DFT results

crystal & symmetry & functional & remark & bulk modulus B$_{0}$ [GPa] \\
\hline
TiNb$_{2}$Si$_{3}$Ge$_{3}$ & C2, #5 & PET-OMat-S (machine-learned potential) & - & 146 \\
Ga$_{2}$AlPAs$_{2}$ & Imm2, #44 & DFT (PBEsol) & - & 76 \\
Hf$_{4}$Fe$_{2}$PdPtSb$_{4}$ & I-4, #82 & HSE06 hybrid DFT & - & 153 \\
BaCa$_{3}$Pd & P6$_{3}$/mmc, #194 & PET-MAD-S 1.6 (machine-learned potential) & - & 18 \\
La$_{3}$GaO & P4/mmm, #123 & MACE-MPA-0 (machine-learned potential) & doubtful: it relaxed to a cell whose proportions differ from the given one's by over 8% & 59 \\
Ag2TlInS4 & I-4 & PET-MAD-S 1.6 (machine-learned potential) & - & 53 \\
Ta$_{4}$W$_{4}$Mo$_{3}$ & C2/m, #12 & DFT (PBEsol) & - & 271 \\
Pd2Au2Ag3 & C2/m & EAM (force field) & - & 148 \\
Ca3In3Sn2 & Cmcm & DFT (PBEsol) & - & 42 \\
KNa$_{2}$Au$_{3}$P$_{2}$ & R-3m, #166 & SevenNet-0+D3(BJ) (machine-learned potential) & - & 36 \\
TiGa$_{3}$O$_{6}$ & R3, #146 & MACE-MPA-0 (machine-learned potential) & - & 172 \\
PtPd$_{8}$ & I4/mmm, #139 & EAM (force field) & - & 193 \\